Calculated properties

a-InGaZnO₄ cooled at a rate of 3 × 10¹² K/s, O atom (bonded to 3 In and 1 Zn at 1.95 to 2.32 Å), quenched sample no. 2, free of defects by r²SCAN with semicore states (remark: such values missed their lab check; a learned potential made the glass) → ¹⁷O quadrupole coupling constant (C_Q) 1.31 MHz